{"compound": "HgSnSeTe", "space_group": "P4/mmm, No. 123", "method": "DFT (PBE)", "remark": "doubtful: it includes the strain energy of another functional's geometry", "ΔE_f [eV per atom]": -0.17}
{"compound": "GaAl2Sb3", "space_group": "P3m1", "method": "DFT (PBEsol)", "Θ_D (elastic) [K]": 271.4}